Computed values

At the MACE-MPA-0+D3(BJ) (machine-learned potential) level, Cd substituting for Ag (8-fold site) in Ag2ZnAlF7 in Imma (1 in 8) shows a ΔE<sub>sub</sub> of -1.4 eV.
At the SCAN+rVV10 level, Mo at the Nb position (Mo<sub>Nb</sub>) in I<sub>3</sub>NbO in #5 (1 of 6 replaced) (remark: doubtful: it includes the strain energy of another functional's geometry) shows a ΔE<sub>sub</sub> of 2.2 eV.